Calculated properties

Within optB88-vdW, Al2CuCo [Fm-3m] (in the unit cell of IrCuAl2) is found to have a density of states within about 0.2 eV of the Fermi level of 0.595 states/eV per atom, a mean Fermi velocity of 5.074 10⁵ m/s and a largest spin moment on one atom of 0.000 μB.
Within BEEF-vdW, Ga2Ca2S5 [P-3m1] is found to have a formation energy of -1.37 eV per atom.
Within MACE-MPA-0 (machine-learned potential), Ag2HgSiS4 [Pmn21] (remark: without LO-TO splitting) is found to have a highest zone-center phonon frequency of 463 cm⁻¹.
MgCaSe2 [R-3m] was studied in DFT (LDA), where its mean electron effective mass equals 0.43 electron masses.